CrGeS3 (R-3) / r²SCAN+rVV10 / net spin moment: 0.0 Bohr magnetons per atom
cubic zinc indium sulfide / r²SCAN+rVV10 / net spin moment: 0.0 Bohr magnetons per atom
Ca4MgAl10C10 (P-3m1, no. 164) / r2SCAN meta-GGA / net spin moment: 0.0 Bohr magnetons per atom
Na2AgPS4 (I-42m, no. 121) / r2SCAN meta-GGA / net spin moment: 0.0 Bohr magnetons per atom
tin(II) tetrafluoroborate (Fm-3m, no. 225) / HSE06+D3 / net spin moment: 0.0 Bohr magnetons per atom
Co2Ti9N2I5 (P-4m2, no. 115) / r2SCAN meta-GGA (remark: the magnetic order is undecided) / net spin moment: 0.4 Bohr magnetons per atom
CsCl-type HfCo / r²SCAN+rVV10 / net spin moment: 0.5 Bohr magnetons per atom
VPt3 (P63/mmc) / r2SCAN meta-GGA / net spin moment: 0.0 Bohr magnetons per atom [expt.: VPt3 (Cu3Au type, Pm-3m): saturation moment per atom = 0.0253 μB (atomically ordered)]
MgThV2O8 (Pc, no. 7) / r²SCAN+U / net spin moment: 0.0 Bohr magnetons per atom
NiW2S6 (P-3m1) / r²SCAN+rVV10 / net spin moment: 0.0 Bohr magnetons per atom
KBeAlAs2 (I-4m2, no. 119) / r²SCAN+rVV10 / net spin moment: 0.0 Bohr magnetons per atom
NiAs2O6 (P-31m, no. 162) / r²SCAN+U / net spin moment: 0.0 Bohr magnetons per atom
RuZn5 (I4/m) / GGA-PBEsol / net spin moment: 0.0 Bohr magnetons per atom
BaHg2As2 (I41/amd) / r2SCAN meta-GGA / net spin moment: 0.0 Bohr magnetons per atom
PbPtSe3 (R-3) / r²SCAN+rVV10 / net spin moment: 0.0 Bohr magnetons per atom
Ca2ZnC6 (P-3m1) / r²SCAN+rVV10 / net spin moment: 0.0 Bohr magnetons per atom
Y2NBrF (P-3m1) / rev-vdW-DF2 / net spin moment: 0.0 Bohr magnetons per atom
Ca2LuInTe4 (Cmmm, no. 65) / r2SCAN meta-GGA / net spin moment: 0.0 Bohr magnetons per atom
SiTe2 (P-3m1) / vdW-DF-cx / net spin moment: 0.0 Bohr magnetons per atom
Ba3PbO (P63/mmc, no. 194) / r2SCAN meta-GGA / net spin moment: 0.0 Bohr magnetons per atom
cubic yttrium oxide (Ia-3, no. 206) / HSE06 hybrid DFT / net spin moment: 0.0 Bohr magnetons per atom
Pt3H2 (R-3c, no. 167) / r2SCAN meta-GGA / net spin moment: 0.0 Bohr magnetons per atom
NH4ZnF3 (P-4m2, no. 115) / r²SCAN+rVV10 / net spin moment: 0.0 Bohr magnetons per atom
Fe6GaTe6 (Fmmm, no. 69) / r2SCAN meta-GGA (remark: the magnetic order is undecided) / net spin moment: 0.0 Bohr magnetons per atom